AlSbTe (Pmc2₁)
functional: r²SCANh
ΔHf: -0.39 eV/atom

HfSnP₂O₈ (C2)
functional: GGA-PBE
ΔHf: -2.43 eV/atom

Cs₄BaAs₂ (cesium barium arsenide) (C2/c)
functional: GGA-PBE
ΔHf: -0.47 eV/atom

Mg2Co3Si (R-3m)
functional: GGA-PBE
ΔHf: -0.25 eV/atom